formula; space group; expt.; functional; bulk elastic modulus [GPa]
wurtzite CdS; P63mc; bulk modulus 59 GPa; r2SCAN+rVV10; 63